At the vdW-DF3-opt1 level, BaMgSe2 in P4/mmm (remark: doubtful: the cell and its end members may not have kept one structure) shows an energy of mixing from MgSe and BaSe in the Fm-3m structure of 299.6 meV/atom.